First-principles data

SnN (P-62m) by DFT (LDA) -> volume 14.4 Å³ per atom
Cs2MgI3Br (Immm) by vdW-DF-C09 -> volume 41.7 Å³ per atom